Within r2SCAN+D3(BJ), monoclinic Po3TeCl4 (#8) is found to have a volume of 31 Å³ per atom.